Simulation summary

compound  system  theory  remark  photoluminescence linewidth at 0 K for recombination of a conduction-band electron with the defect in charge state -1 [eV]
monoclinic HfO2  N-H pair (N(i)–H(i)), spin magnetic moments of 1 and 0 μB in charge states -1 and -2, respectively, metastable in charge state -2  HSE06  one charge is never the lowest (negative U); the same atoms are lower as another defect; such values missed their lab check  0.61